compound & space group & theory & result \\
\hline
Cl1 F3 Te1 & P41 & r2SCAN+rVV10 & occupation n_5s per Te atom 1.6; tellurium 5s band centre (filled states only, valence band top at zero) -8.45 eV; occupation n_5p per Te atom 1.6; tellurium 5p band centre (filled states only, valence band top at zero) -4.64 eV; occupation n_3p per Cl atom 5.3; chlorine 3p band centre (filled states only, valence band top at zero) -1.60 eV \\
Cl4 Fe1 Na2 & Pbam & r2SCAN+U & occupation n_3d per Fe atom 6.2; iron 3d band centre (filled states only, valence band top at zero) -3.34 eV; occupation n_3p per Cl atom 5.7; chlorine 3p band centre (filled states only, valence band top at zero) -2.41 eV \\
Au1 Ga2 In1 & P21/m & r2SCAN & occupation n_4s per Ga atom 1.2; occupied Ga 4s band centre relative to E_F -5.94 eV; occupation n_4p per Ga atom 2.0; occupied Ga 4p band centre relative to E_F -3.86 eV \\
Al4 Au3 La2 Si2 & Cmmm & r2SCAN & occupation n_3p per Al atom 2.2; occupied Al 3p band centre relative to E_F -3.56 eV; occupation n_3p per Si atom 2.9; occupied Si 3p band centre relative to E_F -3.06 eV \\
Ge6 La4 Zn7 & C2/m & r2SCAN & occupation n_4s per Ge atom 1.5; occupied Ge 4s band centre relative to E_F -8.68 eV; occupation n_4p per Ge atom 3.5; occupied Ge 4p band centre relative to E_F -2.66 eV \\
Cu1 Hg1 O4 Pb1 & Imma & r2SCAN+U & occupation n_5d per Hg atom 9.9; occupied Hg 5d band centre relative to E_F -5.27 eV; occupation n_2p per O atom 5.0; occupied O 2p band centre relative to E_F -2.67 eV \\
C2H8I3NSn & Pna21 & r2SCAN+rVV10 & occupation n_2p per N atom 3.1; nitrogen 2p band centre (filled states only, valence band top at zero) -8.65 eV; occupation n_1s per H atom 0.5; hydrogen 1s band centre (filled states only, valence band top at zero) -6.31 eV; occupation n_5s per Sn atom 2.0; tin 5s band centre (filled states only, valence band top at zero) -5.39 eV \\
TiTaCu2Si4 & P4mm & r2SCAN & occupation n_3p per Si atom 2.9; occupied Si 3p band centre relative to E_F -4.06 eV \\
B4 Br23 Tb16 & C2/m & r2SCAN+rVV10 & occupation n_5d per Tb atom 1.9; occupied Tb 5d band centre relative to E_F -3.26 eV; occupation n_2p per B atom 2.6; occupied B 2p band centre relative to E_F -1.43 eV; occupation n_4p per Br atom 5.3; occupied Br 4p band centre relative to E_F -5.14 eV \\
Ag2 Au1 Zn4 & Cmmm & r2SCAN & occupation n_4d per Ag atom 9.9; occupied Ag 4d band centre relative to E_F -5.54 eV; occupation n_5d per Au atom 9.8; occupied Au 5d band centre relative to E_F -5.11 eV; occupation n_3d per Zn atom 10; occupied Zn 3d band centre relative to E_F -7.67 eV \\
Ge2 Rh1 Zn2 & C2/m & r2SCAN & occupation n_4d per Rh atom 8.6; occupied Rh 4d band centre relative to E_F -3.15 eV; occupation n_3d per Zn atom 10; occupied Zn 3d band centre relative to E_F -7.62 eV; occupation n_4s per Ge atom 1.6; occupied Ge 4s band centre relative to E_F -8.83 eV \\
RbTl2Al3F12 & R-3m & r2SCAN & occupation n_4p per Rb atom 5.9; rubidium 4p band centre (filled states only, valence band top at zero) -6.92 eV; occupation n_6s per Tl atom 1.9; thallium 6s band centre (filled states only, valence band top at zero) -0.98 eV; occupation n_6p per Tl atom 0.4; thallium 6p band centre (filled states only, valence band top at zero) -2.26 eV \\
K(UO2)2(C2O4)2(OH)·2H2O & P21/m & r2SCAN+U & occupation n_3p per K atom 6.0; potassium 3p band centre (filled states only, valence band top at zero) -10.75 eV; occupation n_6d per U atom 1.7; uranium 6d band centre (filled states only, valence band top at zero) -3.42 eV; occupation n_5f per U atom 2.6; uranium 5f band centre (filled states only, valence band top at zero) -1.76 eV \\
Hg1 Rb1 Te1 & Imm2 & r2SCAN+rVV10 & occupation n_4p per Rb atom 6.0; occupied Rb 4p band centre relative to E_F -11.97 eV; occupation n_5d per Hg atom 10; occupied Hg 5d band centre relative to E_F -7.16 eV; occupation n_5s per Te atom 1.9; occupied Te 5s band centre relative to E_F -10.96 eV \\
C18H14I2N2O2 & P-1 & r2SCAN+rVV10 & occupation n_2p per N atom 3.6; nitrogen 2p band centre (filled states only, valence band top at zero) -4.80 eV; occupation n_5p per I atom 4.9; iodine 5p band centre (filled states only, valence band top at zero) -2.09 eV \\
Mo1 Te4 Ti4 & I4/m & r2SCAN & occupation n_3d per Ti atom 2.9; occupied Ti 3d band centre relative to E_F -2.08 eV; occupation n_4d per Mo atom 5.5; occupied Mo 4d band centre relative to E_F -2.50 eV; occupation n_5s per Te atom 1.8; occupied Te 5s band centre relative to E_F -12.37 eV \\